Q: What does DD-PBE0 on HSE06 geometries give for substitutional platinum in elemental silicon (charge +1, spin 1/2, about C3v symmetry, nucleus: Pt with 4 Si at 2.36 to 2.37 Å, part of the defect, 2.37 Å from the atom with the most spin)?
A: The integrated spin magnetization in the atom's Voronoi volume is 0.187 electrons.